| Formula | System | Method | Remark | Result |
|---|---|---|---|---|
| cubic gallium arsenide | C at an interstitial site, net spin 1 μB at charge +1 and 2 μB at charge 0, in a metastable form at charge +1 | DFT-r2SCAN | the spin is unsure; such values missed their lab check | luminescence band width at 0 K for capture of an electron by the defect with charge +1 0.13 eV |
| H₂O₂-driven scission of the Hf–O bond of Hf(OH)₃–OZr(OH)₃, a cluster model of doped or mixed HfO₂, in aqueous solution without O–O scission | 3 further explicit waters, etchant at 1 mol/L, a path on which the metal first binds the new group | ωB97M-V/C-PCM//B3LYP-D4 | this method missed its lab check; the metal has fewer neighbors than in many solids, so may react far more easily than its film; the metal may hold too few waters; ωB97M-V's barriers on metals are below measured ones; forms with a further bridge, which can be much lower, were left out | log10(k_Eyring/s⁻¹) per bond at 25 °C with 1 mol/L etchant 1.3 |
| α-cristobalite SiO2(101) with 4.9 single silanols per nm² | band of the bend of CH bonded to two C and Hf (the 2nd highest in wavenumber of 6 such; 2 modes per cell) at the reacting site after the step O-H* + HfCp2Cl2 → O-Hf(C5H5)2Cl* + HCl, 1.6 nm² cell | rev-vdW-DF2 | not checked against measurements; the product may have lower forms | out-of-plane IR intensity per cell 0.1 km/mol |
| Si3Ge (P-4m2) with B on 0.521% of the Si sites (1.9×10²⁰ cm⁻³) | ordered alloy, periodic array of neutral dopants, site beside 4 Si, at the undoped r2SCAN lattice, site symmetry -42m, no spin-orbit coupling | LAK on r2SCAN geometries | not checked against measurements; another form is close in energy, and other methods may prefer it | EV − EF (undoped host with the same number of holes in jellium) 0.120 eV |
| C-type yttrium oxide | Al substitutional on Y next to an Al substitutional on Y, charge 0, on the Y site with 6 O at 2.25 to 2.33 Å and the Y site with 6 O at 2.28 Å, atom: Al with 5 O at 1.85 to 2.05 Å, part of the defect | DFT-r2SCAN | - | ground-state Bader charge of Al 2.49 e |
| amorphous mixed oxide of indium, gallium and zinc in the atomic proportions 5:1:6 | O atom (bonded to 1 In and 2 Zn; 2.89 Å from the defect) at interstitial H (charge +1; as a hydroxyl; nearest metals In at 2.5 Å, In at 2.6 Å, In at 2.7 Å, Ga at 2.7 Å and Zn at 3.0 Å) | DFT-r2SCAN | not checked against measurements; a learned potential made the glass; without the cell's charged background, about 0.2 eV higher per unit of positive charge; with the core hole its sign may differ | O 1s BE shift (initial state only) vs. mean O BE of the defect-free film -0.52 eV; initial-state ΔBE(O 1s) vs. the same atom without the defect 0.02 eV |
| amorphous Ga-Zn-O with Ga:Zn = 1:2 | O atom (bonded to 1 Ga and 2 Zn at 1.81 to 1.97 Å), defect-free, quenched sample 4 | r2SCAN with semicore states | such values missed their lab check; a learned potential made the glass | C_Q (e²qQ/h) of ¹⁷O 5.13 MHz |
| thermal ALD of nickel films on Ni(111) from [Ni(acac)2] with consecutive O₂ and H₂ exposures | doses: 10 Pa for 2 s then 100 Pa for 10 s then 100 Pa for 10 s, with 5 s purges, acac: acetylacetonate | a mean-field microkinetic model on RPBE//rev-vdW-DF2 (worse than guessing on published processes) | this model missed its lab check; the model has no sink for the precursor's carbon, so any that stays limits growth; no growth of Ni; that may be false, as this functional puts deposition too far uphill | net growth per cycle (GPC) of Ni at 100 °C 0.00 atoms/nm²; net growth per cycle (GPC) of Ni at 200 °C 0.00 atoms/nm²; net growth per cycle (GPC) of Ni at 300 °C 0.00 atoms/nm²; net growth per cycle (GPC) of Ni at 400 °C 0.00 atoms/nm² |